Computed values

Compound & Space group & Case & Method & Remark & Result \\
\hline
AsH3 on the clean TiN(111) surface, Ti-terminated & - & 1.08 intact molecules per nm² & r2SCAN+rVV10 & the slab's magnetism is unchecked; the slab's magnetism is probably much exaggerated; at best metastable, as a reacted form is lower in r2SCAN+rVV10 & shortest As_ads–Ti_surf bond distance 2.60 Å; maximum change in As–H bond length upon adsorption 0.001 Å \\
Si(100)-(2×1)-H phase with all dimers doubly occupied as H–Si–Si–H & - & band of the wag of H bonded to Ru and Si (one mode per cell) at the reacting site after the step Si-H* + Ru(EtCp)(dmpd) → Si-Ru(EtCp)* + Hdmpd (dmpd = 2,4-dimethylpentadienyl), simulation cell of 1.2 nm² & GGA-PBEsol & not checked against measurements; the product may have lower forms & integrated IR absorption intensity per cell, polarised along the surface normal 3.0 km/mol \\
α-quartz SiO2 & P3_221 & Al–C defect pair (Al_{Si}–C_{Si}), minimum-energy configuration at every charge state & HSE06 hybrid DFT & the supercell may bias an open shell's anisotropy; not checked against measurements & E_f(strained) − E_f(unstrained) for q = +1 at E_F = E_VBM, hydrostatic ΔV/V_0 = -1.5% -8 meV; E_f(strained) − E_f(unstrained) for q = +1 at E_F = E_VBM, hydrostatic ΔV/V_0 = +1.5% 14 meV; E_form(ε_biax = -2%) − E_form(ε_biax = 0), (001) plane, q = +1, E_F = E_V -25 meV; E_form(ε_biax = +2%) − E_form(ε_biax = 0), (001) plane, q = +1, E_F = E_V 35 meV; E_form(ε = -1%) − E_form(ε = 0), uniaxial σ ∥ [100], q = +1, E_F = E_V, lowest-energy orientation -40 meV; E_form(ε = +1%) − E_form(ε = 0), uniaxial σ ∥ [100], q = +1, E_F = E_V, lowest-energy orientation -12 meV \\
ordered Mg0.125Zn0.875Se & F-43m & Sb substitutional on Zn (Sb_{Zn}), alloy with ordered site occupancy, 4b crystallographic site with 4 adjacent selenium atoms, 2.47 Å away on average & DD-RSH-CAM & - & charge-state transition level (+3/+2) referenced to the VBM 0.34 eV; charge-state transition level (+3/+2) under the CBM 2.86 eV; charge-state transition level (+2/+1) referenced to the VBM 0.74 eV; charge-state transition level (+2/+1) under the CBM 2.46 eV; charge-state transition level (+1/0) referenced to the VBM 2.30 eV; charge-state transition level (+1/0) under the CBM 0.90 eV \\
surface dissociation step CNH2* + * → CNH* + H* on Co/Si-terminated CoSi2(110) & - & - & harmonic transition-state theory on optB88-vdW//rev-vdW-DF2 & the same calculation in rev-vdW-DF2 missed its lab check on barriers & base-10 logarithm of the forward reaction rate constant in s⁻¹ at 200 °C 3.1; base-10 logarithm of the forward reaction rate constant in s⁻¹ at 300 °C 4.8; base-10 logarithm of the forward reaction rate constant in s⁻¹ at 400 °C 6.0; 300 °C reverse rate constant per site at unit coverages, log10(k/s⁻¹) 3.6 \\
Mo3Si & Pm-3n & Sn migration by the vacancy mechanism, on Mo's site, paired with a vacancy of Mo & r2SCAN meta-GGA & - & q_Bader(Sn) at the transition state 0.06 e; Sn magnetic moment at the saddle point 0 μ_B; relaxation volume ΔV_rel at the transition state 5.0 Å³; shortest Sn–Mo separation in the transition-state geometry 2.63 Å; shortest Sn–Si separation in the transition-state geometry 2.72 Å \\
HF2⁻-induced Si-H bond rupture in the Si(CH3)3-H cluster of hydrogen-rich SiC or SiCO in water & - & extra explicit H2O: 3, etchant: 1 mol/L, pathway: direct, no adduct & ωB97M-V/SMD//B3LYP-D4 & this method missed its lab check & complexation free energy at 25 °C (reactant complex minus separated reactants) 25.7 kJ mol⁻¹; Gibbs energy of the activated complex minus that of the isolated reactants at 25 °C (Si–F formation and Si–H rupture with transfer of hydrogen) 96.2 kJ mol⁻¹; Gibbs free energy of the product complex relative to the separated reactants at 25 °C -58.1 kJ mol⁻¹ \\
amorphous indium-zinc oxide (1:5 In:Zn) & - & Zn atom (bonded to 3 O; to 4 O without the defect; 1.67 Å from the defect) at an O vacancy (charge 0; the missing O was bonded to 2 In and 2 Zn; nearest metals Zn at 1.7 Å, In at 1.9 Å, In at 2.3 Å, Zn at 2.3 Å and Zn at 2.9 Å) & r2SCAN meta-GGA & not checked against measurements; a learned potential made the glass; it may ionize in a larger cell; with the core hole its sign may differ & initial-state zinc 1s core-electron binding energy minus its mean value in the film without defects 0.58 eV; ΔE_B(Zn 1s, initial state) with respect to the same site in the defect-free cell 0.88 eV \\
a-HfO2 with 6.7 F/nm² & - & ligand transfer F* + B(CH3)3 → CH3* + BF(CH3)2, which hands CH3 to a top Hf atom (originally bonded to 5 F and 1 O), cell area 1.19 nm² & ωB97M-V//r2SCAN+rVV10 & r2SCAN+rVV10 missed its lab check on barriers; a lower path may exist; one patch of a glass that a learned potential made; the surface is metastable, as it has a lower form & intrinsic activation energy (relative to the adsorbed reactant) 0.97 eV; TS energy relative to separated reactants 0.29 eV; E_a,rev (from the adsorbed products) 0.15 eV; effective barrier including desorption, defined as the largest rise from any state to a later state 1.35 eV \\
bimolecular gas-phase exchange HfH2Cl2 + SiH4 → HfH3Cl + SiH3Cl & - & - & transition-state theory with Eckart tunneling on ωB97M-V//ωB97X-D3(BJ) & not checked against measurements & log10(k_∞/k_coll) at 100 °C -19.8; log10(k_∞/k_coll) at 200 °C -16.6; log10(k_∞/k_coll) at 300 °C -14.5; log10(k_∞/k_coll) at 400 °C -13.0 \\
initially clean amorphous Al2O3 after adsorption of 9.9 HBr/nm² & - & removal of one surface atom as H2O(g), cell area 1.11 nm² & r2SCAN+rVV10 & not checked against measurements; a rebuilt layer, which a real surface needn't reach; an upper bound; one patch of a glass that a learned potential made & minimum removal energy over the sites sampled, any ligands coming from the surface 1.69 eV \\
a-SiO2 between two Mo(110) contacts (1.8 extra O/nm²) & - & O atom (bonded to 1 Si at 1.61 Å and 1 Ti at 1.89 Å with an angle of 99°; bonded to the added Ti; 3.3 Å into the amorphous SiO2 from the electrode's outer plane) at Ti on Si's site (2.5 Å into the amorphous SiO2 from the electrode's outer plane) in a stack & PBEsol ΔSCF on r2SCAN geometries & atoms' shifts narrowly missed their lab check; one small model of the interface; the stack has a lower, rebuilt form; includes a wider rearrangement of the stack; a final state screened by an electron from the metal, up to 1 eV under the poorly screened one & O 1s chemical shift relative to the same atom in the absence of the defect -1.59 eV; O 1s chemical shift due to initial-state effects, relative to the same atom in the defect-free system -0.66 eV; final-state relaxation contribution to the O 1s BE shift vs. the same atom with no defect -0.93 eV \\